Compound; Symmetry; Theory; Heat of formation [eV/atom]
Fe8Os5Ir3Al31; Pmm2, orthorhombic; DFT (r2SCAN); -0.44